Calculated properties

Within DFT (PBEsol), rock salt strontium telluride (under 0.5 GPa pressure) is found to have a C44 of 14.83 GPa, a ν (Hill average) of 0.253, a polycrystalline longitudinal elastic wave velocity vl of 3.684 km s⁻¹, a transverse wave speed cT in a polycrystalline solid of 2.119 km s⁻¹ and a Debye characteristic temperature from elastic data of 213.3 K.